DFT results

According to r²SCAN+U, triclinic K2CuPu3O12 (No. 2) has a volume of 15.2 Å³/atom.
According to r²SCAN, tetragonal ZrRhIn5 (No. 123) has a volume of 21.6 Å³/atom.